DFT results

Task: estimate the r²SCAN+SOC result for tetragonal Zn2TeS (P-4m2, no. 115).
Answer: S (undoped, τ ∝ 1/DOS, 600 K) -902 μV K⁻¹ and S (undoped, τ ∝ 1/DOS, 900 K) -653 μV K⁻¹

Task: estimate the r²SCAN+SOC result for holes in monoclinic YCrO4F (C2/m, no. 12) (remark: The holes are so heavy that they may hop rather than move in bands, which the calculation assumes).
Answer: peak relaxation-time-normalized power factor at 300 K 11 ×10¹⁰ W/(m K² s), peak relaxation-time-normalized power factor at 600 K 12 ×10¹⁰ W/(m K² s) and peak relaxation-time-normalized power factor at 900 K 12 ×10¹⁰ W/(m K² s)

Q: What does HSE06+SOC give for electrons in LiTaO2 (P63/mmc)?
A: The Seebeck coefficient at 900 K and a carrier concentration of 1e+18 cm⁻³ is -787 μV K⁻¹, the Seebeck coefficient at 900 K and a carrier concentration of 1e+19 cm⁻³ is -589 μV K⁻¹, the Seebeck coefficient at 900 K and a carrier concentration of 1e+20 cm⁻³ is -392 μV K⁻¹ and the Seebeck coefficient at 900 K and a carrier concentration of 1e+21 cm⁻³ is -202 μV K⁻¹.

Q: What does DFT-r2SCAN give for triclinic Ba2Cu2AlF12 (P-1, no. 2) (at 300 K)?
A: The single-grain lattice thermal conductivity κl (a axis, 100 nm grain) is 1.6 W/(m·K), the b-axis κph within one 100 nm crystallite is 1.4 W/(m·K) and the c-axis κph within one 100 nm crystallite is 1.4 W/(m·K).

Task: estimate the HSE06+SOC result for BaCa2Te3 (P-3m1).
Answer: intrinsic Saa(900 K) -279 μV K⁻¹ and intrinsic c-axis thermopower at 900 K -239 μV K⁻¹

Task: estimate the r²SCAN+SOC result for holes in Zn4OF6 (P42/nmc).
Answer: peak relaxation-time-normalized power factor at 300 K 19 ×10¹⁰ W/(m K² s), peak relaxation-time-normalized power factor at 600 K 23 ×10¹⁰ W/(m K² s) and peak relaxation-time-normalized power factor at 900 K 23 ×10¹⁰ W/(m K² s)

Q: What does r²SCAN+rVV10 give for orthorhombic CsLaZnTe3 (Cmcm, no. 63) (at 300 K)?
A: The median heat-carrier speed in the least thermally conductive direction is 0.81 km s⁻¹ and the median lifetime of heat-carrying phonons along the direction of lowest thermal conductivity is 13 ps.

Q: What does DFT-r2SCAN give for tetragonal Ba7SrTi8O24 (I4mm, no. 107)?
A: The Psp is 38.8 μC/cm2, the barrier height for polarisation switching, upper bound is 5.3 meV/atom, the potential-well depth of the polar phase (upper limit) is 5.3 meV/atom, the upper limit on the intrinsic ferroelectric switching field Esw is 2.7 MV/cm and the energy difference ΔE (non-polar reference minus polar structure) is 5.3 meV/atom.